crystal, space group, system, functional, remark, result
a-In-Ga-Zn-O with an In:Ga:Zn atomic ratio of 2:1:2, -, -, HSE06, a learned potential made the glass; not checked against measurements, electron effective mass (mean) 0.247 m₀
"Cl(ads) on bare Ti(0001), atomic adsorption", -, coverage of 0.84 × 10¹⁴ cm⁻², r²SCAN+rVV10, the slab's magnetism is unchecked; the slab's magnetism is probably much exaggerated; some Bader basins are ill defined, "Bader charge on the adsorbate (net, positive for electron loss) -0.80 e"
ditungsten nitride, #141, "random distribution of Cl on the N sublattice, N-site fraction 9%, overall site fraction 3.1/100", PBEsol, "a cell changed shape, which a film might not allow", "RMS atomic displacement from lattice sites 0.19 Å; largest principal strain against the perfect crystal at equal volume (in any cell, uncertain by up to 2 points) 3.5 %"
amorphous In-Ga-Zn oxide (In:Ga:Zn = 1:1:4), -, "In atom (with a share of the trapped electrons; neighbours O at 2.08, 2.18, 2.20 and 2.32 Å; nearest metal Zn at 3.10 Å; 3.29 Å from the defect) at an O vacancy holding one H (charge -1; as H on metal; the missing O was bonded to 4 Zn; nearest metals Zn at 1.9 Å, Zn at 2.1 Å, Zn at 2.1 Å, Zn at 2.8 Å and Zn at 3.0 Å)", HSE06 on r²SCAN geometries, "such values missed their lab check, which had only other elements; a learned potential made the glass; it may ionize in a larger cell; metals trap two of the electrons, and in HSE06 such forms are almost never as stable as charge +1", ¹¹⁵In quadrupole coupling C_Q (eQV_zz/h) -263 MHz; ηQ 0.42
the gas-phase reaction Ni(CO)3(SMe2) → Ni(CO)3 + Me2S, -, -, PBE0-D3(BJ), -, Ni-S bond distance to the departing ligand in the reactant complex 2.280 Å; Wiberg-Mayer bond order to the leaving group (total) 0.20; relaxed force constant of the dissociating bond 87 N/m; q_Bader(leaving ligand) in the reactant 0.14 e; vertical electronic dissociation energy (unrelaxed fragments) 115 kJ/mol
2H-WSe2, P63/mmc, interstitial Fe, r²SCAN+rVV10 with HSE06 band edges, "a lower state may be missing; unreliable, as a larger cell changes the relaxation energy greatly", "dFC (hole capture, initial charge state 0) 0.19 eV; average phonon energy for hole capture in charge state 0 25 meV"
the product complex of the gas-phase ligand exchange TiCl4 + Al(N(CH3)2)3 → Ti(N(CH3)2)Cl3 + Al(N(CH3)2)2Cl, -, singlet, ωB97X-D3(BJ), -, entropy relative to the separated reactants at 298 K and 1 bar -177.4 J/(mol K); additional inter-reactant Ti–N bond distance 2.07 Å; MBO of the extra Ti–N bond between the two reactants 0.66; additional inter-reactant Cl–Al bond distance 2.20 Å; MBO of the extra Cl–Al bond between the two reactants 0.78; sum of Hirshfeld atomic charges Σq over the fragment from reactant 1 -0.30 e
dissociation of CH2ClCH2Cl into CH2ClCHCl and H in the gas phase, -, "parent molecule: 1,2-dichloroethane", ωB97M-V//ωB97X-D3(BJ), not checked against measurements, dissociation energy at 0 K 4.10 eV
"H-saturated Si(100)-2×1 (two H per dimer, one on each Si)", -, "band of the antisymmetric Si-Cl stretch of Cl bonded to Si (one mode per cell) at the reacting site after the step Si-H* + Si(nPr)Cl3 → Si-Si(nPr)Cl2* + HCl, simulation cell of 1.2 nm²", rev-vdW-DF2, the product may have lower forms, harmonic frequency 524 cm-1
Pd⁻ formation from gas-phase PdI⁻ by iodine atom loss, -, -, ωB97M-V//ωB97X-D3(BJ), "not checked against measurements; includes a large, rough spin-orbit shift", dissociation energy at 0 K 3.87 eV
Ga2O3 in the amorphous state, -, "O atom (bonded to 3 Ga at 1.82 to 1.91 Å) (the lower in coupling of 2 such), no defects, quench #2", LAK on r²SCAN geometries, such values missed their lab check; a learned potential made the glass, ¹⁷O NMR quadrupolar coupling parameter C_Q 4.56 MHz
an adlayer of cod on Al-terminated θ-CuAl2(001), -, "1.83 nm² cell, cod: 1,5-cyclooctadiene", r²SCAN+rVV10//rev-vdW-DF2, "not checked against measurements; the surface itself rearranges; at best metastable in rev-vdW-DF2; a forced packing, past saturation", "ΔE_ads per adsorbate (mean, 4.4 nm^-2, negative = exothermic) 0.10 eV"
zinc-blende SiGe, F-43m, "P on Ge's site next to Sb on Si's site, an ordered alloy, in its lowest form at each charge", DD-r²SCAN, not checked against measurements, "relaxation volume at charge +1, Fermi level at the top of the valence band 10.3 Å^3; charge-state +1 relaxation volume, Fermi level pinned to the conduction band edge 7.7 Å^3; gradient of formation energy against tensile biaxial strain, (001) plane, charge +1, p-type limit (EF at VBM) -72 meV/%; dE_f/dε for uniaxial stress ∥ [110] (ε > 0 in tension, q = +1, EF = E_VBM, min. over orientations) -65 meV/%; upper limit over orientations of the formation energy vs. tensile strain slope, uniaxial stress along [110], charge +1, Fermi energy at the valence band edge -5 meV/%"
layered hexagonal GaN (layers constrained to be planar) doped with 6.25% Ca on the cation sublattice and charge-compensated by 2.08% vacancies on the N sublattice, -, "unstressed, disorder represented by a single Ga45Ca3N47 quasirandom cell", r²SCAN+rVV10, -, average Bader charge per Ga atom 1.68 e; average Bader charge per Ca atom 1.43 e; average Bader charge per N atom -1.70 e
gaseous FNO, -, name: nitrosyl fluoride, ωB97M-V//ωB97X-D3(BJ), not checked against measurements, vertical ionization potential 13.02 eV; adiabatic IE to a weakly bound cationic complex of fragments 11.86 eV; vertical electron affinity (VEA) 0.31 eV; adiabatic EA (large bond elongation in the anion) 1.23 eV; anion vertical detachment energy (anion greatly stretched) 2.36 eV
2H-moly disulfide, #194, As substituting for Mo, DD-RSH-CAM, this method missed its lab check on levels, zero-phonon line for electron capture in charge state 0 1.14 eV; reorganization energy for electron capture by the q = 0 defect 0.02 eV; photoluminescence peak energy for radiative recombination of a conduction-band electron with the defect in charge state 0 1.12 eV; PL band width W(300 K) for electron capture by the 0 state 0.07 eV